DFT results

## monoclinic Zn3As2O8 (P21/c), at 300 K
r2SCAN meta-GGA results
lattice thermal conductivity (a): 1.6 W/(m K)
lattice thermal conductivity (b): 0.92 W/(m K)
lattice thermal conductivity (c): 1.2 W/(m K)

## orthorhombic TaO2 (Pbca), at 600 K
r2SCAN meta-GGA results
lattice thermal conductivity: 5.1 W/(m K)
isotopically pure lattice thermal conductivity: 5.1 W/(m K)
lattice thermal conductivity in 100 nm grains: 3.8 W/(m K)
lattice thermal diffusivity: 1.5 mm²/s
isochoric heat capacity: 3.31 MJ/(m³ K)
heat capacity weighted anharmonic linewidth percent of frequency: 3.4

## triclinic PtAgF6 (P-1), at 300 K
r2SCAN meta-GGA results
lattice thermal conductivity: 1.9 W/(m K)
isotopically pure lattice thermal conductivity: 1.9 W/(m K)
lattice thermal conductivity in 100 nm grains: 1.7 W/(m K)
lattice thermal diffusivity: 0.75 mm²/s
isochoric heat capacity: 2.54 MJ/(m³ K)
heat capacity weighted anharmonic linewidth percent of frequency: 5.4

## monoclinic Ac2CN2S2 (C2/m), at 600 K
r2SCAN meta-GGA results
lattice thermal conductivity (a): 3.7 W/(m K)
lattice thermal conductivity (b): 3.0 W/(m K)
lattice thermal conductivity (c): 3.0 W/(m K)

## rhombohedral NiTi4P6O24 (R-3), at 600 K
r2SCAN+U results
lattice thermal conductivity: 1.8 W/(m K)
isotopically pure lattice thermal conductivity: 1.8 W/(m K)
lattice thermal conductivity in 100 nm grains: 1.7 W/(m K)
lattice thermal diffusivity: 0.63 mm²/s
isochoric heat capacity: 2.86 MJ/(m³ K)
heat capacity weighted anharmonic linewidth percent of frequency: 6.2

## monoclinic NbCoO4 (C2/m), at 600 K
r2SCAN+U results
lattice thermal conductivity: 12 W/(m K)
isotopically pure lattice thermal conductivity: 12 W/(m K)
lattice thermal conductivity in 100 nm grains: 8.0 W/(m K)
lattice thermal diffusivity: 3.8 mm²/s
isochoric heat capacity: 3.18 MJ/(m³ K)
heat capacity weighted anharmonic linewidth percent of frequency: 1.8

## orthorhombic ZrY2O5 (Pnma), at 300 K
r2SCAN meta-GGA results
lattice thermal conductivity: 6.8 W/(m K)
isotopically pure lattice thermal conductivity: 6.8 W/(m K)
lattice thermal conductivity in 100 nm grains: 4.7 W/(m K)
lattice thermal diffusivity: 2.4 mm²/s
isochoric heat capacity: 2.77 MJ/(m³ K)
heat capacity weighted anharmonic linewidth percent of frequency: 1.9

## Mo2Se3S (P3m1), at 600 K
r2SCAN+rVV10 results
lattice thermal conductivity (a): 28 W/(m K)
lattice thermal conductivity (b): 28 W/(m K)
lattice thermal conductivity (c): 0.79 W/(m K)

## α-YSF (P4/nmm), at 600 K
r2SCAN meta-GGA results
lattice thermal conductivity (a): 2.9 W/(m K)
lattice thermal conductivity (b): 2.9 W/(m K)
lattice thermal conductivity (c): 2.3 W/(m K)

## rhombohedral AlN (R3m), at 300 K
r2SCAN meta-GGA results
lattice thermal conductivity (a): 250 W/(m K)
lattice thermal conductivity (b): 250 W/(m K)
lattice thermal conductivity (c): 190 W/(m K)
measured: AlN (2H, P63mc): thermal conductivity 2.85 W/(cm K); AlN (P63mc): thermal conductivity 180 W/(m K) (ceramic, sintered)

## orthorhombic LiB6C (Amm2), at 600 K
r2SCAN meta-GGA results
lattice thermal conductivity (a): 23 W/(m K)
lattice thermal conductivity (b): 16 W/(m K)
lattice thermal conductivity (c): 25 W/(m K)

## Ag2CdSnS4 (Pmn21), at 300 K
r2SCAN+rVV10 results
lattice thermal conductivity (a): 0.86 W/(m K)
lattice thermal conductivity (b): 0.47 W/(m K)
lattice thermal conductivity (c): 0.65 W/(m K)

## trigonal AlGaCu2O4 (P-3m1), at 600 K
r2SCAN meta-GGA results
lattice thermal conductivity: 16 W/(m K)
isotopically pure lattice thermal conductivity: 16 W/(m K)
lattice thermal conductivity in 100 nm grains: 9.9 W/(m K)
lattice thermal diffusivity: 4.4 mm²/s
isochoric heat capacity: 3.66 MJ/(m³ K)
heat capacity weighted anharmonic linewidth percent of frequency: 4.5

## orthorhombic TmSeO3Cl (Pnma), at 300 K
r2SCAN meta-GGA results
lattice thermal conductivity: 2.5 W/(m K)
isotopically pure lattice thermal conductivity: 2.5 W/(m K)
lattice thermal conductivity in 100 nm grains: 1.9 W/(m K)
lattice thermal diffusivity: 1.3 mm²/s
isochoric heat capacity: 1.87 MJ/(m³ K)
heat capacity weighted anharmonic linewidth percent of frequency: 2.5

## Cr(SO4)F (P-1), at 600 K
r2SCAN+U results
lattice thermal conductivity (a): 2.8 W/(m K)
lattice thermal conductivity (b): 2.3 W/(m K)
lattice thermal conductivity (c): 2.6 W/(m K)

## tetragonal TiCu4Te4 (I-42m), at 300 K
r2SCAN meta-GGA results
lattice thermal conductivity (a): 4.0 W/(m K)
lattice thermal conductivity (b): 4.0 W/(m K)
lattice thermal conductivity (c): 3.4 W/(m K)

## monoclinic NiSr2TeO6 (P21/c), at 600 K
r2SCAN+U results
lattice thermal conductivity (a): 1.4 W/(m K)
lattice thermal conductivity (b): 1.4 W/(m K)
lattice thermal conductivity (c): 1.3 W/(m K)

## tetragonal Mn2MgO4 (I41/a), at 600 K
r2SCAN+U results
lattice thermal conductivity: 7.5 W/(m K)
isotopically pure lattice thermal conductivity: 7.5 W/(m K)
lattice thermal conductivity in 100 nm grains: 5.4 W/(m K)
lattice thermal diffusivity: 2.1 mm²/s
isochoric heat capacity: 3.54 MJ/(m³ K)
heat capacity weighted anharmonic linewidth percent of frequency: 2.8

## SrRuO3 (C2/m), at 600 K
r2SCAN meta-GGA results
lattice thermal conductivity: 5.2 W/(m K)
isotopically pure lattice thermal conductivity: 5.2 W/(m K)
lattice thermal conductivity in 100 nm grains: 4.0 W/(m K)
lattice thermal diffusivity: 1.7 mm²/s
isochoric heat capacity: 3.01 MJ/(m³ K)
heat capacity weighted anharmonic linewidth percent of frequency: 2.7

## ilmenite BiNaO3 (R-3), at 300 K
r2SCAN meta-GGA results
lattice thermal conductivity: 5.2 W/(m K)
isotopically pure lattice thermal conductivity: 5.2 W/(m K)
lattice thermal conductivity in 100 nm grains: 3.4 W/(m K)
lattice thermal diffusivity: 2.2 mm²/s
isochoric heat capacity: 2.35 MJ/(m³ K)
heat capacity weighted anharmonic linewidth percent of frequency: 2.1

## La2FeSbO7 (Imma), at 300 K
r2SCAN+U results
lattice thermal conductivity (a): 2.4 W/(m K)
lattice thermal conductivity (b): 3.2 W/(m K)
lattice thermal conductivity (c): 2.8 W/(m K)

## hexagonal diamond Si (P63/mmc), at 300 K
r2SCAN meta-GGA results
lattice thermal conductivity (a): 130 W/(m K)
lattice thermal conductivity (b): 130 W/(m K)
lattice thermal conductivity (c): 110 W/(m K)
measured: Si (Fd-3m): thermal conductivity 150 W/(m K) (bulk); Si (diamond, Fd-3m): thermal conductivity 149 W/(m K) (298 K)

## Cd2OSe (Pnma), at 300 K
r2SCAN meta-GGA results
lattice thermal conductivity (a): 0.90 W/(m K)
lattice thermal conductivity (b): 1.8 W/(m K)
lattice thermal conductivity (c): 0.92 W/(m K)

## monoclinic Cd3O2S (Cc), at 300 K
r2SCAN meta-GGA results
lattice thermal conductivity: 3.9 W/(m K)
isotopically pure lattice thermal conductivity: 3.9 W/(m K)
lattice thermal conductivity in 100 nm grains: 2.7 W/(m K)
lattice thermal diffusivity: 2.0 mm²/s
isochoric heat capacity: 1.94 MJ/(m³ K)
heat capacity weighted anharmonic linewidth percent of frequency: 1.6

## orthorhombic SrGeOS2 (P212121), at 300 K
r2SCAN meta-GGA results
lattice thermal conductivity: 1.4 W/(m K)
isotopically pure lattice thermal conductivity: 1.4 W/(m K)
lattice thermal conductivity in 100 nm grains: 1.1 W/(m K)
lattice thermal diffusivity: 0.93 mm²/s
isochoric heat capacity: 1.52 MJ/(m³ K)
heat capacity weighted anharmonic linewidth percent of frequency: 2.8

## CaMg4S5 (C2/m), at 600 K
r2SCAN meta-GGA results
lattice thermal conductivity: 3.0 W/(m K)
isotopically pure lattice thermal conductivity: 3.0 W/(m K)
lattice thermal conductivity in 100 nm grains: 2.6 W/(m K)
lattice thermal diffusivity: 1.4 mm²/s
isochoric heat capacity: 2.16 MJ/(m³ K)
heat capacity weighted anharmonic linewidth percent of frequency: 4.8

## orthorhombic Rb2SiAs2 (Ibam), at 300 K
r2SCAN+rVV10 results
lattice thermal conductivity: 1.5 W/(m K)
isotopically pure lattice thermal conductivity: 1.5 W/(m K)
lattice thermal conductivity in 100 nm grains: 1.2 W/(m K)
lattice thermal diffusivity: 1.2 mm²/s
isochoric heat capacity: 1.23 MJ/(m³ K)
heat capacity weighted anharmonic linewidth percent of frequency: 2.6

## MnSeO3 (P21/c), at 300 K
r2SCAN+U results
lattice thermal conductivity: 0.90 W/(m K)
isotopically pure lattice thermal conductivity: 0.90 W/(m K)
lattice thermal conductivity in 100 nm grains: 0.83 W/(m K)
lattice thermal diffusivity: 0.42 mm²/s
isochoric heat capacity: 2.16 MJ/(m³ K)
heat capacity weighted anharmonic linewidth percent of frequency: 7.7

## monoclinic CeSe2S (P21/m), at 600 K
r2SCAN+rVV10 results
lattice thermal conductivity (b): 1.3 W/(m K)

## Sr2ZnSi2O7 (P-421m), at 300 K
r2SCAN meta-GGA results
lattice thermal conductivity: 2.4 W/(m K)
isotopically pure lattice thermal conductivity: 2.4 W/(m K)
lattice thermal conductivity in 100 nm grains: 1.7 W/(m K)
lattice thermal diffusivity: 1.1 mm²/s
isochoric heat capacity: 2.14 MJ/(m³ K)
heat capacity weighted anharmonic linewidth percent of frequency: 3.3

## LuWO4 (P2/c), at 300 K
r2SCAN+U results
lattice thermal conductivity: 6.6 W/(m K)
isotopically pure lattice thermal conductivity: 6.6 W/(m K)
lattice thermal conductivity in 100 nm grains: 4.4 W/(m K)
lattice thermal diffusivity: 2.5 mm²/s
isochoric heat capacity: 2.69 MJ/(m³ K)
heat capacity weighted anharmonic linewidth percent of frequency: 2.1

## half-Heusler RuVSb, at 300 K
r2SCAN meta-GGA results
lattice thermal conductivity: 17 W/(m K)
isotopically pure lattice thermal conductivity: 17 W/(m K)
lattice thermal conductivity in 100 nm grains: 9.6 W/(m K)
lattice thermal diffusivity: 7.9 mm²/s
isochoric heat capacity: 2.12 MJ/(m³ K)
heat capacity weighted anharmonic linewidth percent of frequency: 0.61